Calculated properties

crystal	system	theory	remark	result
unsupported (001) nanosheet comprising 6 cationic layers of m-HfO₂ (P21/c)	2×1 cell, bare	r2SCAN+rVV10	not checked against measurements; the k-mesh can miss a band edge	E_ea relative to the bulk conduction-band edge (mean of both sides) 3.23 eV
substrate-free ZrO₂ film with a thickness of 8 cation layers, cut parallel to the (101) plane of the polar Pca21 crystal	polar axis c, bare	HSE06 on r2SCAN+rVV10 geometries	not checked against measurements; it may have no barrier to the lower form; only metastable; the k-mesh can miss a band edge	electron affinity χ of the positively poled surface, referenced to the bulk conduction band minimum 1.07 eV; bulk-referenced electron affinity (negative polarization face) 2.90 eV
isolated slab with 5 metal-atom layers built from bulk P42/nmc Hf₀.₅Zr₀.₅O₂ in the (101) orientation	indexed on a 3.6 × 3.6 × 5.2 Å cell, Hf and Zr in alternate planes, with 1 × (O added as a peroxide) on each face per 45 Å² cell	r2SCAN+rVV10	not checked against measurements; the k-mesh can miss a band edge	E_ea relative to the bulk conduction-band edge (mean of both sides) 3.42 eV